DFT results

Be_i at the Sb-terminated core of the 30° Shockley partial in GaSb (gallium antimonide) (space group F$\bar{4}$3m) (Burgers vector 1/6⟨112⟩, line along ⟨110⟩, glide plane (111), core structure: glide set, with its core atoms paired along the line, one defect per 17.3 Å of line) was studied in r2SCAN (remark: this method missed its lab check in Si), where its segregation energy to the dislocation with E$_F$ at VBM + 0.09 eV, sign chosen so that positive means attraction equals 0.84 eV and its segregation energy to the dislocation with E$_F$ at VBM + 0.36 eV, sign chosen so that positive means attraction equals 0.84 eV.

Within HSE06 on r2SCAN geometries, interstitial Ar at the 90° Shockley partial in Si (space group Fd-3m) (Burgers vector 1/6⟨112⟩, line along ⟨110⟩, glide plane (111), core structure: glide set, with the double-period reconstruction, one defect per 15.4 Å of line) (remark: the same calculation in r2SCAN missed its lab check) is found to have a segregation energy to the dislocation with E$_F$ at VBM + 0.09 eV, sign chosen so that positive means attraction of 2.75 eV and a segregation energy to the dislocation with E$_F$ at VBM + 0.97 eV, sign chosen so that positive means attraction of 2.99 eV.

S_C at the C core of the 30° Shockley partial dislocation in SiC (silicon carbide) (space group F$\bar{4}$3m) (Burgers vector 1/6⟨112⟩, line along ⟨110⟩, glide plane (111), core structure: glide set, with its core atoms paired along the line, one defect per 12.3 Å of line) was studied in r2SCAN (remark: this method missed its lab check in Si), where its segregation energy to the dislocation with E$_F$ at VBM + 0.49 eV, sign chosen so that positive means attraction equals 1.00 eV and its segregation energy to the dislocation with E$_F$ at VBM + 1.72 eV, sign chosen so that positive means attraction equals 3.00 eV.

C interstitial at a threading edge dislocation in AlN (aluminum nitride) (space group P6$_3$mc) (Burgers vector 1/3⟨11-20⟩, line along [0001], glide plane (1-100), core structure: 4 ring, one defect per 10.0 Å of line) was studied in r2SCAN (remark: this method missed its lab check in Si; the clean core has a lower form, which was corrected for; the core shifts or is rebuilt, so it depends on the defects' spacing), where its E$_b$ to the dislocation (q = 0, E$_b$ > 0 attractive) equals 4.96 eV, its E$_b$ to the dislocation (q = +2, E$_b$ > 0 attractive) equals 5.25 eV, its E$_b$ to the dislocation (q = +1, E$_b$ > 0 attractive) equals 4.83 eV, its E$_b$ to the dislocation (q = -1, E$_b$ > 0 attractive) equals 5.78 eV and its E$_b$ to the dislocation (q = -2, E$_b$ > 0 attractive) equals 6.42 eV.

Within HSE06 on r2SCAN geometries, interstitial hydrogen at an undissociated basal-plane screw dislocation in GaN (gallium nitride) (space group P6$_3$mc) (Burgers vector 1/3⟨11-20⟩, line along ⟨11-20⟩, core structure: shuffle set, in the middle of a six-membered ring, one defect per 12.7 Å of line) (remark: the same calculation in r2SCAN missed its lab check in Si) is found to have a segregation energy to the dislocation with E$_F$ at VBM + 0.16 eV, sign chosen so that positive means attraction of 1.58 eV and a segregation energy to the dislocation with E$_F$ at VBM + 2.98 eV, sign chosen so that positive means attraction of 2.27 eV.

Au substituting for Ga at the As-core vacancy-type Frank partial dislocation in GaAs (gallium arsenide) (space group F$\bar{4}$3m) (Burgers vector 1/3⟨111⟩, line along ⟨110⟩, fault plane (111), lowest core structure found, one defect per 16.0 Å of line) was studied in dielectric-dependent r2SCAN hybrid on r2SCAN geometries (remark: the same calculation in r2SCAN missed its lab check in Si; the clean core has a lower form, which was corrected for; the core shifts or is rebuilt, so it depends on the defects' spacing), where its defect–dislocation binding energy at midgap E$_F$, q = 0 at the core and q = -1 in the bulk, positive for attraction equals 1.92 eV.

Within r2SCAN on PBEsol geometries, Fe substituting for Mo at a ⟨100⟩ edge dislocation in Mo (molybdenum) (space group Im$\bar{3}$m) (Burgers vector ⟨100⟩, line along ⟨011⟩, glide plane (011), one defect per 8.9 Å of line) (remark: this method missed its lab check in other metals; relaxed with another moment than this method's) is found to have a defect–dislocation binding energy, positive for attraction of 1.20 eV.

Interstitial Pt at the 1/2⟨110⟩ 60° dislocation in Pt (space group Fm-3m) (Burgers vector 1/2⟨110⟩, line along ⟨110⟩, glide plane (111), one defect per 8.3 Å of line) was studied in r2SCAN on PBEsol geometries (remark: this method missed its lab check in other metals; may not be converged with the cell's size), where its defect–dislocation binding energy, positive for attraction equals 4.76 eV.

Zirconium replacing tantalum at the pure screw (1/2)⟨111⟩ dislocation in Ta (tantalum) (space group Im$\bar{3}$m) (Burgers vector 1/2⟨111⟩, line along ⟨111⟩, one defect per 8.5 Å of line) was studied in RPBE on PBEsol geometries (remark: the same calculation in r2SCAN missed its lab check), where its defect–dislocation binding energy, positive for attraction equals 0.20 eV.

Te_P at the P core of the 30° Shockley partial dislocation in InP (indium phosphide) (space group F$\bar{4}$3m) (Burgers vector 1/6⟨112⟩, line along ⟨110⟩, glide plane (111), core structure: glide set, with its core atoms paired along the line, one defect per 16.7 Å of line) was studied in r2SCAN (remark: this method missed its lab check in Si; includes the potential of a charged line, which depends on the cell), where its segregation energy to the dislocation with E$_F$ at VBM + 0.49 eV, sign chosen so that positive means attraction equals 0.10 eV and its segregation energy to the dislocation with E$_F$ at VBM + 0.99 eV, sign chosen so that positive means attraction equals 0.93 eV.

Within r2SCAN, Al on Cd's site at the Te core of the Frank partial of interstitial type in CdTe (cadmium telluride) (space group F$\bar{4}$3m) (Burgers vector 1/3⟨111⟩, line along ⟨110⟩, fault plane (111), lowest core structure found, one defect per 18.5 Å of line) (remark: this method missed its lab check in Si; includes the potential of a charged line, which depends on the cell) is found to have a segregation energy to the dislocation with E$_F$ at VBM + 0.27 eV, sign chosen so that positive means attraction of 0.39 eV and a segregation energy to the dislocation with E$_F$ at VBM + 1.13 eV, sign chosen so that positive means attraction of 1.04 eV.

Within dielectric-dependent r2SCAN hybrid on r2SCAN geometries, W on C's site at the 30° Shockley partial in C (space group Fd-3m) (Burgers vector 1/6⟨112⟩, line along ⟨110⟩, glide plane (111), core structure: glide set, with its core atoms paired along the line, one defect per 10.1 Å of line) (remark: the same calculation in r2SCAN missed its lab check in Si) is found to have a defect–dislocation binding energy at midgap E$_F$, q = -2 at the core and q = 0 in the bulk, positive for attraction of 4.67 eV.